Li substituted at the Ta position in non-crystalline Ta50N32O18, mean across local environments, one per site
functional: r2SCAN meta-GGA
remark: not checked against measurements; a learned potential made the glass; other atoms move most in some hops; sites were chosen for an easy hop of the host's atom
Em into a neighbouring V_Ta: 0.26 eV

Re substituted at the Ta position in non-crystalline Ta50Si20N30, mean across local environments, one per site
functional: PBEsol on r2SCAN geometries
remark: not checked against measurements; a learned potential made the glass; sites were chosen for an easy hop of the host's atom
Em into a neighbouring V_Ta: 1.95 eV

K substituted at the Ta position in non-crystalline Ta50C25N25, mean across local environments, one per site
functional: r2SCAN meta-GGA
remark: not checked against measurements; a learned potential made the glass; some hops end in hardly any well; only 1 site gave a value; sites were chosen for an easy hop of the host's atom
Em into a neighbouring V_Ta: 0.45 eV

Si substituted at the Ta position in non-crystalline Ta39Al14N47, mean across local environments, one per site
functional: RPBE on r2SCAN geometries
remark: not checked against measurements; a learned potential made the glass; some hops don't start from their lowest state; sites were chosen for an easy hop of the host's atom
Em into a neighbouring V_Ta: 0.65 eV